Q: What does r2SCAN give for Zr3SiC2 [P63/mmc, #194]?
A: The energy of formation is -0.92 eV per atom.

Task: estimate the r2SCAN+U result for alpha-quartz-type FePO4 [P3121].
Answer: energy of formation -2.18 eV per atom
When it is measured, the formation enthalpy is -1267 kJ/mol, or -2.189 eV/atom (α, 298 K).

Task: estimate the r2SCAN result for ReGa2 [Fddd, #70].
Answer: energy of formation -0.02 eV per atom

Task: estimate the r2SCAN result for MgCoGa2 [Cmcm, #63].
Answer: energy of formation -0.14 eV per atom

Task: estimate the r2SCAN+rVV10 result for TiMoB2 [Amm2].
Answer: energy of formation -0.88 eV per atom

Task: estimate the r2SCAN result for LiCu3 [Cmmm, #65].
Answer: energy of formation 0.00 eV per atom

Q: What does r2SCAN+rVV10 give for ZrNiSi [Pnma]?
A: The energy of formation is -0.95 eV per atom.

Task: estimate the r2SCAN result for Sr2CuO4 [I4/mmm, #139].
Answer: energy of formation -2.02 eV per atom

Task: estimate the r2SCAN result for HfZr2N4 [Pnma, #62].
Answer: energy of formation -1.79 eV per atom

Q: What does r2SCAN give for NbPtGe [Pnma, #62]?
A: The energy of formation is -0.58 eV per atom.

Task: estimate the r2SCAN result for Heusler Pd2ZrAl [Fm-3m].
Answer: energy of formation -0.83 eV per atom

Q: What does r2SCAN+rVV10 give for TaNiB [Cmcm, #63]?
A: The energy of formation is -0.65 eV per atom.

Q: What does r2SCAN give for PuMnAl2 [Cmcm, #63]?
A: The energy of formation is -0.39 eV per atom.

Task: estimate the r2SCAN result for Sr4CdO5 [R-3m, #166].
Answer: energy of formation -2.62 eV per atom

Task: estimate the r2SCAN result for Ba16Al31SbO64 [P1].
Answer: energy of formation -3.27 eV per atom

Task: estimate the r2SCAN+rVV10 result for Ga3AlP4 [P-43m, #215].
Answer: energy of formation -0.56 eV per atom

Task: estimate the r2SCAN+rVV10 result for Hg2Ru2O7 [Fd-3m, #227].
Answer: energy of formation -0.91 eV per atom

Task: estimate the r2SCAN+rVV10 result for Hf2S3 [C2/m, #12].
Answer: energy of formation -1.78 eV per atom

Q: What does r2SCAN give for Zr3InS [Cmcm, #63]?
A: The energy of formation is -0.96 eV per atom.

Task: estimate the r2SCAN result for RhNbO4 [I41md, #109].
Answer: energy of formation -2.07 eV per atom

Q: What does HSE06 give for ZrV3O9 [Cc, #9]?
A: The energy of formation is -2.71 eV per atom.

Q: What does r2SCAN give for Sc3Ni2In4 [P-6, #174]?
A: The energy of formation is -0.54 eV per atom.

Task: estimate the r2SCAN result for Zr8N8H [F-43m, #216] (NM calculation).
Answer: energy of formation -1.73 eV per atom

Q: What does r2SCAN give for VFe2Be [Fm-3m]?
A: The energy of formation is -0.04 eV per atom.

Task: estimate the r2SCAN+rVV10 result for PaAg2 [P6/mmm] (no spin).
Answer: energy of formation 0.10 eV per atom

Q: What does r2SCAN+rVV10 give for Sb8Se3S9 [P-1, #2]?
A: The energy of formation is -0.31 eV per atom.

Q: What does r2SCAN give for CaPt4Si2 [Pnma, #62]?
A: The energy of formation is -0.83 eV per atom.

Q: What does HSE06 give for La24MgAl7O48 [Cm]?
A: The energy of formation is -3.42 eV per atom.

Q: What does LDA give for NiAuSn2 [P-3m1]?
A: The energy of formation is -0.28 eV per atom.

Task: estimate the r2SCAN result for Y6CoTe2 [Amm2].
Answer: energy of formation -0.72 eV per atom

Q: What does r2SCAN give for Cu2Al2Se3S [C2]?
A: The energy of formation is -0.80 eV per atom.

Task: estimate the r2SCANh result for La24In7SbO48 [Cm, #8].
Answer: energy of formation -3.22 eV per atom